Calculated properties

clean Cu(111) surface, HfCl4 adsorbed on a full inhibitor layer of butyl(dimethylamino)dimethylsilane (bound by SiMe2(nBu)(NMe2) → SiC8H20N* + ½ H2; 1.3 per nm²), 1.48 nm² cell | optB88-vdW//r2SCAN+rVV10 (remark: not checked against measurements; it binds more strongly between the inhibitors) | energy change on adsorption of the intact molecule (negative if bound): -0.71 eV
amorphous Si3N4 film surface with NH2 and NH site densities of 4.3 and 4.3 nm⁻², respectively, tetrakis(tert-butoxo)hafnium adsorbed on a full inhibitor layer of butanal (bound by butanal → C4H8O*; 0.9 per nm²), 1.16 nm² cell | ωB97M-V//r2SCAN+rVV10 (remark: not checked against measurements; crowded by its periodic images; one patch of a glass that a learned potential made; the slab has a lower form) | energy change on adsorption of the intact molecule (negative if bound): -1.64 eV